With GGA-PBEsol, we obtain for Al3PAs2 (space group I-4m2) a static ε_r of 11.
With GGA-PBEsol, we obtain for NaN3 (space group R-3m) a static ε_r of 5. In experiments on it, the static permittivity is 6.4.
With GGA-PBEsol, we obtain for HgMg2SeTe2 (space group I-4m2) (remark: doubtful) a static ε_r of 12.
With GGA-PBEsol, we obtain for AlYN2 (space group P3m1) a static ε_r of 12.
Calculations on Al3As2Sb (space group I-4m2) with GGA-PBEsol (remark: doubtful) yield a static ε_r of 13.
Calculations on In2ScN3 (space group P-3m1) with GGA-PBEsol (remark: doubtful) yield a static ε_r of 40.
With GGA-PBEsol, we obtain for Al4AsP3 (space group P-43m) (remark: doubtful) a static ε_r of 11.
With GGA-PBEsol, we obtain for ordered Sc0.5Al0.5N (space group R-3m) (shear strain of +3.38% between the [0001] and [11-20] directions) a static ε_r of 32.
Calculations on BaSr3Cl8 (space group Pm-3m) with GGA-PBEsol yield a static ε_r of 8.
With GGA-PBEsol, we obtain for Na8SO3 (space group Pm-3m) a static ε_r of 8.
With LDA, we obtain for ordered Mg0.5Zn0.5Se (space group P3m1) a static ε_r of 9.
With GGA-PBEsol, we obtain for Cs2AgInCl6 double perovskite (space group Fm-3m) (on the lattice of Cs2AgBiCl6) (remark: doubtful) a static ε_r of 15.
With GGA-PBEsol, we obtain for ZnPbS2 (space group P-4m2) a static ε_r of 13.
With GGA-PBEsol, we obtain for NiHfSi (space group F-43m) (remark: doubtful) a static ε_r of 24.
With GGA-PBEsol, we obtain for alpha-GaF3 a static ε_r of 7.
With PBE+D3(BJ), we obtain for ZnSiN2 (space group R3m) (remark: doubtful) a static ε_r of 11.
Calculations on AlGaScN3 (space group P3m1) with GGA-PBEsol yield a static ε_r of 37.